{"compound": "Bi₂MoO₆", "space_group": "#41", "method": "Meep, on r²SCAN with the gap of HSE06", "flat-lens zone efficiency η under 633 nm illumination [%]": 51}
{"compound": "TlLaHg₆Ti₈O₂₄", "space_group": "#200", "method": "Meep, on r²SCAN+rVV10 with the gap of HSE06", "flat-lens zone efficiency η under 633 nm illumination [%]": 78}
{"compound": "tetragonal PbTiO3", "space_group": "P4mm", "method": "Meep, on r²SCAN with the gap of HSE06", "flat-lens zone efficiency η under 633 nm illumination [%]": 54}
{"compound": "PbHg₃Ti₄O₁₂", "space_group": "#148", "method": "Meep, on r²SCAN+rVV10 with the gap of HSE06", "flat-lens zone efficiency η under 633 nm illumination [%]": 68}